First-principles data

Task: estimate the G₀W₀@r2SCAN result for KGe2N3 (space group Cmc21) (start: r²SCAN).
Answer: minimum over k of E<sub>c</sub>(k) − E<sub>v</sub>(k) in r2SCAN-based G0W0 3.57 eV and smallest vertical gap minus band gap by single-shot GW on r2SCAN orbitals 0.00 eV

Q: What does G₀W₀@r2SCAN give for Ca<sub>3</sub>CO<sub>14</sub>S<sub>3</sub> (space group C222, orthorhombic)?
A: The minimum over k of E<sub>c</sub>(k) − E<sub>v</sub>(k) in r2SCAN-based G0W0 is 9.56 eV and the smallest vertical gap minus band gap by single-shot GW on r2SCAN orbitals is 0.00 eV.

Q: What does G₀W₀@r2SCAN give for RbLuMg3Se5 (space group P63mc) (start: r²SCAN)?
A: The minimum over k of E<sub>c</sub>(k) − E<sub>v</sub>(k) in r2SCAN-based G0W0 is 4.04 eV and the smallest vertical gap minus band gap by single-shot GW on r2SCAN orbitals is 0.00 eV.

Task: estimate the G₀W₀@r2SCAN result for HfOSe (space group P4/nmm, tetragonal) (start: r²SCAN).
Answer: minimum over k of E<sub>c</sub>(k) − E<sub>v</sub>(k) in r2SCAN-based G0W0 1.91 eV and smallest vertical gap minus band gap by single-shot GW on r2SCAN orbitals 0.00 eV